Simulation summary

| Crystal | Space group | System | Method | Remark | Result |
|---|---|---|---|---|---|
| La3Ru2Ga3 | C2/m | - | PET-OMat-S (machine-learned potential) | - | shear modulus (Hill average) 27.50 GPa; Young's modulus (Hill average) 71.87 GPa; Poisson's ratio (Hill average) 0.307; longitudinal speed of sound in a polycrystal 3.689 km/s; transverse speed of sound in a polycrystal 1.948 km/s; elastic Debye temperature 225.7 K |
| GaZn4Pt2Si | P-6m2, no. 187 | - | TM | - | density of states within about 0.4 eV of the Fermi level 0.175 states/eV per atom |
| CrCsSb2S7 | C2, no. 5 | - | SevenNet-l3i5 (machine-learned potential) | - | energy of formation -0.4 eV per atom |
| AgAuS2 | C2/m | +0.75% biaxial strain in the (010) plane | HSE06+D3(BJ) | doubtful | calculated band gap 0.4 eV |